LaMoO₄ in I4₁/a was studied in DFT (r2SCAN), where its volume equals 14 A^3/atom. Ba₂CaAs₂ in Ibam was studied in DFT (PBEsol), where its directionally averaged hole effective mass (harmonic mean) equals 0.277 m_0. Within optPBE-vdW, C₄H₆O₂ in Fdd2 (at 4 GPa) is found to have a calculated lowest direct band-gap energy E_dir of 4.944 eV. AgScS₂ in P3m1 was studied in WC, where its E_form equals -1.3 eV atom⁻¹.